At the GGA-PBE level, Y3Cu5Be2Si5 (Imm2) shows a magnetic moment of 0.0 μB per atom.

At the r²SCAN level, the calcium osmium oxide Ca3OsO6 (P21/c) shows a magnetic moment of 0.0 μB per atom.

According to GGA-PBE, MnGeP2 (I-42d) has a magnetic moment of 0.0 μB per atom.

At the r²SCAN level, intermetallic CaLuRh2In2 (P21/m) shows a magnetic moment of 0.0 μB per atom.

According to r2SCAN+rVV10, Mg2MnPI3 (P3m1) has a magnetic moment of 0.0 μB per atom.

At the r²SCAN level, MnIn2GaO6 (R3m) shows a magnetic moment of 0.0 μB per atom.

According to r²SCAN, the lithium osmium molybdenum oxide LiOsMoO6 (P42nm) has a magnetic moment of 0.0 μB per atom.

According to r2SCAN+rVV10, cubic MgZrF6 has a magnetic moment of 0.0 μB per atom.

At the r²SCAN level, the titanium vanadium boride TiVB4 (R-3m) shows a magnetic moment of 0.0 μB per atom.

According to r2SCAN+D4, the titanium telluride Ti3Te4 (P-3m1) has a magnetic moment of 0.0 μB per atom.

According to r2SCAN+U, TiClF2 (Cm) (remark: the magnetic order is undecided) has a magnetic moment of 0.2 μB per atom.

According to r²SCAN, Ba4Mn2TiSiO12 (R-3m) has a magnetic moment of 0.0 μB per atom.

According to r²SCAN, Al(N3)3 (R-3) has a magnetic moment of 0.0 μB per atom.

At the r2SCAN+U+rVV10 level, Ni2CrO5 (I41/amd) shows a magnetic moment of 0.0 μB per atom.

According to HSE06, antiperovskite Ca3BiN has a magnetic moment of 0.0 μB per atom.

According to r²SCAN, CaCO2(SO4) (C2) has a magnetic moment of 0.0 μB per atom.

According to GGA-PBE, the rubidium lutetium fluoride RbLu2F7 (Fd-3m) has a magnetic moment of 0.0 μB per atom.

According to GGA-PBE, Nd2TeS2 (P-3m1) (remark: 4f moments left out) has a magnetic moment of 0.0 μB per atom.

According to GGA-PBEsol, ZrHgZn (P63/mmc) has a magnetic moment of 0.0 μB per atom.

At the r2SCAN+U level, O3-LiVO2 shows a magnetic moment of 0.0 μB per atom.

At the r²SCAN level, Cu3MnO5 (P2/m) (remark: the magnetic order is undecided) shows a magnetic moment of 0.0 μB per atom.

According to r²SCAN, Na2MoTcO6 (P-1) has a magnetic moment of 0.0 μB per atom.

According to GGA-PBE, the cesium lead hafnium fluoride CsPbHfF7 (C2/c) has a magnetic moment of 0.0 μB per atom.

According to r2SCANh, Mg2PtH4 (I4/mmm) has a magnetic moment of 0.0 μB per atom.

At the r2SCAN+rVV10 level, the potassium cobalt oxide KCoO2 (I-42d) shows a magnetic moment of 0.0 μB per atom.

At the r²SCAN level, the thallium neptunium oxide TlNpO3 (P4/mbm) shows a magnetic moment of 0.4 μB per atom.

According to r2SCAN+rVV10, intermetallic Y2Mn3Cu (R-3m) has a magnetic moment of 0.0 μB per atom.

According to r²SCAN, the potassium lanthanum chloride KLa2Cl5 (I4/mcm) has a magnetic moment of 0.0 μB per atom.

At the GGA-PBE level, TiOF (Pmmn) shows a magnetic moment of 0.0 μB per atom.

According to r²SCAN, the potassium silver chromium oxide K2Ag4Cr3O12 (P1) has a magnetic moment of 0.0 μB per atom.

At the optB86b-vdW level, HgSnF8 (Cmmm) shows a magnetic moment of 0.0 μB per atom.

According to GGA-PBEsol, Mg4Ni6SiP (R-3m) has a magnetic moment of 0.0 μB per atom.